First-principles data

| formula | system | method | remark | result |
|---|---|---|---|---|
| gas-phase reaction Mo(OiPr)5 → Mo(OH)(OiPr)4 + propene | - | PBE0-D3(BJ) | not checked against measurements | reaction enthalpy at 298 K 76.1 kJ mol⁻¹; ΔS of reaction at T = 298 K and p = 1 bar 185 J/(mol K) |
| gas-phase reaction InCl2(NEt2) → InHCl2 + EtN=CHMe | - | CCSD(T)//PBE0-D3(BJ) | not checked against measurements | reaction enthalpy at 298 K 80.4 kJ mol⁻¹ |
| the gas-phase reaction P(NEtMe)3 → PH(NEtMe)2 + MeN=CHMe | - | ωB97M(2)//PBE0-D3(BJ) | not checked against measurements | reaction enthalpy at 298 K 94.8 kJ mol⁻¹ |
| H + MoOF4 → HF + MoOF3 (abstraction, gas phase) | - | PW6B95-D3(BJ)//ωB97X-D3(BJ) | the same calculation in ωB97M-V missed its lab check on transition metals' reaction enthalpies | enthalpy of reaction at 298 K -138.8 kJ mol⁻¹ |
| gas-phase reaction Al(N(CH3)2)2I → AlH(N(CH3)2)I + CH3NCH2 | - | PBE0-D3(BJ) | not checked against measurements | reaction enthalpy at 298 K 175.4 kJ mol⁻¹; molar reaction entropy at 298 K, 1 bar 172 J/(mol K) |
| Al(CH3)3 + AlH3 → AlH(CH3)2 + AlH2(CH3) (gas-phase ligand exchange) | - | PBE0-D3(BJ)//ωB97X-D3(BJ) | not checked against measurements | enthalpy of reaction at 298 K -1.0 kJ mol⁻¹ |
| gas-phase reaction ZnH(SH) → Zn + H2S | - | r²SCAN-D4//PBE0-D3(BJ) | not checked against measurements | reaction enthalpy at 298 K 93.5 kJ mol⁻¹ |
| MoF6 + AlH3 → MoHF5 + AlH2F (gas-phase ligand exchange) | - | CCSD(T)//ωB97X-D3(BJ) | not checked against measurements | enthalpy of reaction at 298 K -81.4 kJ mol⁻¹ |
| gas-phase reaction CH3CHNCH3 → CH3CHNCH2 + H | - | ωB97M-V//PBE0-D3(BJ) | not checked against measurements | reaction enthalpy at 298 K 368.9 kJ mol⁻¹ |
| gas-phase silylation Ti(N(CH3)2)2Cl2 + SiH4 → Ti(N(CH3)2)(SiH3)Cl2 + HN(CH3)2 | - | CCSD(T)//ωB97X-D3(BJ) | not checked against measurements | enthalpy of reaction at 298 K 121.9 kJ mol⁻¹ |
| the gas-phase reaction MoBr3 → MoBr2 + Br | - | ωB97M-V//PBE0-D3(BJ) | not checked against measurements | reaction enthalpy at 298 K 307.6 kJ mol⁻¹ |
| the gas-phase reaction AlH3(N(CH3)3) → AlH2(N(CH3)3) + H | - | r²SCAN+rVV10//PBE0-D3(BJ) | not checked against measurements | reaction enthalpy at 298 K 352.5 kJ mol⁻¹ |
| MoCl5 + Zn(C2H5)2 → Mo(C2H5)Cl4 + Zn(C2H5)Cl (gas-phase ligand exchange) | - | PBE0-D3(BJ)//ωB97X-D3(BJ) | not checked against measurements | enthalpy of reaction at 298 K -101.7 kJ mol⁻¹ |
| the gas-phase reaction Cu(OEt) → CuH + MeCHO | - | CCSD(T)//PBE0-D3(BJ) | not checked against measurements | reaction enthalpy at 298 K 56.7 kJ mol⁻¹ |
| gas-phase reaction Ni(iPr-dad)2 → Ni(iPr-dad) + iPr-dad | iPr-dad: 1,4-diisopropyl-1,4-diazabutadiene | ωB97M(2)//PBE0-D3(BJ) | not checked against measurements; a ground state's spin is unsure | reaction enthalpy at 298 K 223.3 kJ mol⁻¹ |
| gas-phase reaction Ge(OMe)4 + H2O → Ge(OH)(OMe)3 + MeOH | - | ωB97M-V//PBE0-D3(BJ) | not checked against measurements | reaction enthalpy at 298 K 1.7 kJ mol⁻¹; Gibbs free energy of reaction at 298 K and 1 bar -7 kJ mol⁻¹; Gibbs free energy of reaction at 500 K and 1 bar -14 kJ mol⁻¹; Gibbs free energy of reaction at 700 K and 1 bar -21 kJ mol⁻¹ |
| gas-phase reaction W(OtBu)6 + H2O → W(OH)(OtBu)5 + tBuOH | - | ωB97M-V//PBE0-D3(BJ) | not checked against measurements | reaction enthalpy at 298 K 2.5 kJ mol⁻¹; Gibbs free energy of reaction at 298 K and 1 bar -12 kJ mol⁻¹; Gibbs free energy of reaction at 500 K and 1 bar -23 kJ mol⁻¹; Gibbs free energy of reaction at 700 K and 1 bar -33 kJ mol⁻¹ |
| gas-phase reaction Si(CH3)3(OCH3) + Si(NH2)4 → Si(CH3)3(NHSi(NH2)3) + CH3OH | second reactant: a molecular model of an amino group; surface modeled: silicon nitride | PBE0-D3(BJ)//ωB97X-D3(BJ) | not checked against measurements | enthalpy of reaction at 298 K 31.9 kJ mol⁻¹ |
| gas-phase oxidative-addition pathway from Pt(CH3)2(CO) + HCl to PtH(CH3)2Cl(CO) | - | ωB97M-V//ωB97X-D3(BJ) | this method missed its lab check on transition metals' reaction enthalpies; a species has a lower, rearranged form | enthalpy of reaction at 298 K -45.5 kJ mol⁻¹; Gibbs free energy change for the reaction at 100 °C and 1 bar 7.4 kJ mol⁻¹; Gibbs free energy change for the reaction at 200 °C and 1 bar 21.8 kJ mol⁻¹; Gibbs free energy change for the reaction at 300 °C and 1 bar 36.1 kJ mol⁻¹; Gibbs free energy change for the reaction at 400 °C and 1 bar 50.3 kJ mol⁻¹ |
| MoOF4 + SiH2Cl2 → MoH(O)F3 + SiHCl2F (gas-phase ligand exchange) | - | CCSD(T)//ωB97X-D3(BJ) | not checked against measurements | enthalpy of reaction at 298 K -37.7 kJ mol⁻¹ |
| gas-phase reaction Al(CH3CH(CH2)CH3)2Br → AlH(CH3CH(CH2)CH3)Br + CH3C(CH2)CH3 | - | optB88-vdW//PBE0-D3(BJ) | the same calculation in ωB97M-V missed its lab check | reaction enthalpy at 298 K 98.5 kJ mol⁻¹ |
| gas-phase reaction SnEt4 → SnHEt3 + C2H4 | - | ωB97M-V//PBE0-D3(BJ) | not checked against measurements | reaction enthalpy at 298 K 107.3 kJ mol⁻¹; Gibbs free energy of reaction at 298 K and 1 bar 58 kJ mol⁻¹; Gibbs free energy of reaction at 500 K and 1 bar 23 kJ mol⁻¹; Gibbs free energy of reaction at 700 K and 1 bar -12 kJ mol⁻¹ |
| gas-phase reaction Rh(thd)(C2H4)2 + H2 → RhH(C2H4)2 + Hthd | thd: 2,2,6,6-tetramethyl-3,5-heptanedionato | r²SCAN-D4//PBE0-D3(BJ) | not checked against measurements | reaction enthalpy at 298 K 135.2 kJ mol⁻¹ |
| the gas-phase protolysis MoF6 + HI → MoF5I + HF | - | PBE0-D3(BJ)//ωB97X-D3(BJ) | the same calculation in ωB97M-V missed its lab check on transition metals' reaction enthalpies | enthalpy of reaction at 298 K 29.0 kJ mol⁻¹ |